DFT results

Crystal, Space group, Case, Functional, Remark, Result
TiPtS2Se2, P-3m1, -, r²SCAN+D3(BJ), -, D_calc 6.247 g/cm3; mean distance to the closest neighbouring atom 2.470 Å; a 3.569 Å; lattice parameter c 11.21 Å; mean Ti-site bond distance (CN = 6) 2.458 Å
LiBiF₆, "P312, no. 149", -, DFT-r2SCAN, -, E_f -2.35 eV per atom
Cu₂Ni₃Sn₂, "R3̄m, no. 166", on the lattice of Au2Ni3Sn2, DFT-r2SCAN, -, room-temperature resistivity 20.5 uOhm cm
ordered CaS₀.₅Se₀.₅, "R3̄m, no. 166", "+1.5% biaxial strain in the (0001) plane, other dimensions held", DFT-PBEsol, without LO-TO splitting, ω_max(Γ) 256 cm⁻¹
InAuO₂, "P6₃/mmc, no. 194", -, DFT-PBEsol, -, lowest zone-center optical phonon frequency (negative if imaginary) 33.80 cm⁻¹
Ba₂Sn, "I4/mmm, no. 139", -, DFT-PBEsol, -, E_f -0.48 eV per atom
AgTl₂AlF₆, "Fm3̄m, no. 225", -, HISS, -, mean atomic volume 15.6 Å3/atom
ZnMgS2, P4/mmm, -, PBEsol+SOC, -, mean atomic volume 16.6 Å3/atom